Ca2CoGa4Ge2 (I4/mmm, No. 139) | r2SCAN | width of the energy window where the principal components of Re ε differ in sign: 0.00 eV | chroma C*: 5 | L* value: 76 | CIE a*: 2 | b* (yellowness/blueness): 5 | smallest principal plasma frequency ħω_p: 1.45 eV